According to r2SCAN+rVV10, wurtzite ZnS with Ca on 25% of the cation sites (stress-free, one quasi-random Zn36Ca12S48 cell) has an effective coordination number of Zn of 4.0, a mean bond length of Zn of 2.344 Å, an effective coordination number of Ca of 4.3, a mean bond length of Ca of 2.701 Å, an effective coordination number of S of 3.6 and a mean bond length of S of 2.386 Å. According to r2SCAN+rVV10, Zn0.67Mg0.33O with 12.5% cation-site La doping compensated by 6.25% cation-site vacancies in the layered-hexagonal (h-BN-type) phase, layers held planar (stress-free, Zn23Mg16La6O48 SQS supercell, one configuration) has an effective coordination number of Zn of 4.1, a mean bond length of Zn of 2.016 Å, an effective coordination number of Mg of 4.5, a mean bond length of Mg of 2.033 Å, an effective coordination number of La of 4.9 and a mean bond length of La of 2.343 Å. According to r2SCAN+rVV10, (Li, Al) co-doped layered hexagonal ZnO with 16.7% Li and 16.7% Al on the cation sites, layers held flat (stress-free, Zn32Li8Al8O48 SQS supercell, one configuration) has an effective coordination number of Zn of 4.4, a mean bond length of Zn of 2.016 Å, an effective coordination number of Li of 4.3, a mean bond length of Li of 2.017 Å, an effective coordination number of Al of 4.4 and a mean bond length of Al of 1.840 Å. According to r2SCAN+rVV10, Mn-doped layered hexagonal ZnO (4.17% of cation sites, layers held flat) (stress-free, Zn46Mn2O48 SQS supercell, one configuration) has an effective coordination number of Zn of 4.4, a mean bond length of Zn of 2.025 Å, an effective coordination number of Mn of 4.7, a mean bond length of Mn of 2.090 Å, an effective coordination number of O of 4.4 and a mean bond length of O of 2.027 Å. According to r2SCAN+rVV10, rock salt ZnO with Na on 4.17% of the cation sites and Al on 4.17% of the cation sites (stress-free, one quasi-random Zn44Na2Al2O48 cell) has an effective coordination number of Zn of 5.9, a mean bond length of Zn of 2.123 Å, an effective coordination number of Al of 6.0, a mean bond length of Al of 1.950 Å, an effective coordination number of Na of 6.0 and a mean bond length of Na of 2.250 Å.